Calculated properties

With DD-r2SCAN, we obtain for selenium incorporated on the oxygen sublattice in low quartz (SiO$_{2}$) (total magnetization (μB): 1 for q = -1, 0 for q = -2, metastable minimum for q = -2) (remark: one charge is never the lowest (negative U); it has rearranged away from the named sites) a total mass-weighted distortion ΔQ (-1/-2) of 17.22 amu^½ Å and a largest atomic displacement between the -1 and -2 charge states of 1.21 Å.
Calculations on the hydrogen interstitial next to aluminum incorporated on the hafnium sublattice in monoclinic HfO$_{2}$ (charge -1, spin 1/2, about C1 symmetry, nucleus: Hf with 7 O at 2.05 to 2.24 Å, 3.43 Å from the atom with the most spin) with PBEsol on HSE06 geometries (remark: hardly checked against measurements for such a metal; this charge is never the stable one; the orbital term is left out, and may be large; the isotropic part lacks core polarization) yield an A$_{iso}$(¹⁷⁷Hf) of 17.8 MHz and a ¹⁷⁷Hf dipolar HFC A$_{dip}$ (A∥ = A$_{iso}$ + 2A_dip) of -1.20 MHz.
Calculations on tantalum incorporated on the molybdenum sublattice in molybdenite (MoS$_{2}$) (P6$_{3}$/mmc, no. 194) with r2SCAN+rVV10 with HSE06 band edges (remark: a further charge may be stable; this method missed its lab check) yield a highest stable charge state of 0.00 e and a lowest stable charge state of -1 e.
With harmonic transition-state theory on r2SCAN+rVV10//rev-vdW-DF2, we obtain for the reaction SiHCH2CHCH2* → SiCH2CHCH2* + H* on Ni/Si-terminated NiSi(111) (remark: the same calculation in rev-vdW-DF2 missed its lab check on barriers; a pose that displaces a surface atom is lower; the saddle is mainly another motion than the bond's breaking) a log10 of the reverse rate coefficient in s⁻¹ per surface site at 300 °C, for unit coverages of the reacting species of 3.7.
With rev-vdW-DF2//r2SCAN+rVV10, we obtain for the reaction O-AlMeCl* + H2O → O-AlCl(OH)* + CH4 (co-reactant's ligand exchange; following O-H* + AlMe2Cl → O-AlMeCl* + CH4; the grafted Al is bonded to one O and two OH of the surface) on hydroxylated α-Al$_{2}$O$_{3}$(0001) with 15.3 bridging OH/nm² (1.37 nm² surface cell) (remark: not checked against measurements) an energy of adsorption before reaction, with negative values for bound states of -0.63 eV, a reaction energy ΔE, separated reactants → separated products of -1.81 eV, a pre-desorption reaction energy, from separated reactants to adsorbed products of -1.98 eV and a product desorption energy of 0.17 eV.
With transition-state theory with Eckart tunneling on r2SCAN-D4//ωB97X-D3(BJ), we obtain for the gas-phase reaction MoH2Cp2 + HOSiH2OSiH2OH → MoH(OSiH2OSiH2OH)Cp2 + H2 (second reactant: a molecular model of a pair of neighbouring silanols; surface modeled: silica) (remark: not checked against measurements; a proton relay through the neighboring OH wasn't searched, and can be far lower) a log10(k$_{∞}$/cm³ molecule⁻¹ s⁻¹) at 100 °C of -35.2, a log10(k$_{∞}$/cm³ molecule⁻¹ s⁻¹) at 200 °C of -31.1, a log10(k$_{∞}$/cm³ molecule⁻¹ s⁻¹) at 300 °C of -28.4 and a log10(k$_{∞}$/cm³ molecule⁻¹ s⁻¹) at 400 °C of -26.5.
Calculations on the gas-phase dissociation HfCp(OMe)3 → Hf(OMe)3 + Cp with r2SCAN-D4//ωB97X-D3(BJ) (remark: not checked against measurements) yield a bond dissociation energy D_0 of 3.97 eV.
With ωB97X-D3(BJ), we obtain for gaseous c-C4H7F (name: fluorocyclobutane) a length of the C–F bond of 1.386 Å, a shortest C–H bond of 1.089 Å, a largest carbon–hydrogen bond length of 1.094 Å, a smallest carbon-carbon bond distance of 1.531 Å and a maximum C-C bond length of 1.550 Å.
With r2SCAN-D4//PBE0-D3(BJ), we obtain for the gas-phase reaction SiH2(NMe2)2 + H2O → SiH(NMe2)2(OH) + H2 (remark: not checked against measurements; the barrier from the reactants' complex may be much higher) an enthalpy of activation at 298 K (one step, relative to separated reactants) of 103.1 kJ/mol.
Calculations on magnesium incorporated on the silicon sublattice in TiSi$_{2}$ (Fddd, no. 70) with r²SCAN yield a partial charge on magnesium from Bader analysis of 1.53 e, a local magnetic moment on Mg of 0.0 μ_B, an Ω$_{rel}$ of 8.3 Å³, a nearest Mg–Si separation of 2.61 Å and a nearest Mg–Ti separation of 2.65 Å.
With rev-vdW-DF2, we obtain for CH$_{2}$NH$_{2}$* → CH$_{2}$NH* + H* on Mo(110) a N-H separation at the saddle point for the dissociating bond of 1.33 Å, a transition-state imaginary-mode wavenumber with immobile slab atoms, sign dropped of 1290 cm^-1, a net Bader charge on the adsorbate in the activated complex of -0.63 e and a ZPE difference between transition state and initial state of -0.17 eV.
Calculations on the etch step *WCl3 + *Cl → WCl4(g) (the W is an adatom, and takes Cl from the terrace) on W(110) whose terrace holds 3.5 Cl atoms per nm² (1.13 nm² surface cell) with rev-vdW-DF2//r2SCAN+rVV10 (remark: not checked against measurements; a higher saddle may lie on the way) yield a kinetic barrier of 0.56 eV.
Calculations on W at the coincidence interface of Mo(110) with β-Si3N4(0001) (one solute atom per 1.05 nm², matched at 15:2 surface cells, rotated by 19.5°, Si3N4 strained by 3.6% and 1.5%) with RPBE (remark: the same calculation in r2SCAN missed its lab check; an idealized interface, with no sites tried inside the Si3N4; includes a transfer of charge that parted faces wouldn't have) yield a ΔW$_{sep}$ per solute atom (Rice-Wang), solute on the Si$_{3}$N$_{4}$ fracture surface, negative for embrittlement of 2.05 eV.
With binary-encounter-Bethe (BEB) theory on Hartree-Fock orbitals with an ωB97M-V threshold, we obtain for gaseous CH2FCF3 (name: 1,1,1,2-tetrafluoroethane) (remark: its ionization threshold is unsure) a maximum total electron-impact ionization cross section of 7.23 Å².
With r2SCAN+rVV10//rev-vdW-DF2, we obtain for the reaction Al(CH3CH(CH2)CH3)2(EtCp)* → Al(CH3CH(CH2)CH3)(EtCp)* + CH3CH(CH2)CH3* on Al/Ni-terminated NiAl(110) (remark: the same calculation in rev-vdW-DF2 missed its lab check) a transition-state energy relative to the adsorbed reactant of 0.11 eV and an energy of the activated complex relative to the reactant in the gas phase of -1.18 eV.
Calculations on the reaction CoO(iPr-amd)* → Co(iPr-amd)* + O* on Co(0001) (iPr-amd: N,N'-diisopropylacetamidinate) with optB88-vdW//rev-vdW-DF2 (remark: the same calculation in rev-vdW-DF2 missed its lab check; the saddle has no imaginary mode on a rigid slab; the barrier may be far too high, as the path may not begin at the reactant's lowest pose) yield a transition-state energy relative to the adsorbed reactant of 0.95 eV.